First-principles data

We ran ωB97X-D3(BJ) on the gas-phase oxidative addition Rh(CH2CHCH2)(CO)2 + Cl2 → Rh(CH2CHCH2)Cl2(CO)2 and found that its r(Cl···Cl) in the product, broken bond is 4.69 angstrom, its Mayer BO of the ruptured Cl-Cl bond at the product geometry is 0.08, its bond length of the shorter of the newly formed Rh-Cl bonds in the product is 2.34 angstrom, its Mayer bond order of the shorter newly formed Rh-Cl bond in the product is 0.93, its equilibrium Rh-Cl distance of the longer new bond in the product is 2.35 angstrom and its Mayer BO of the longer new Rh-Cl bond in the product is 0.93.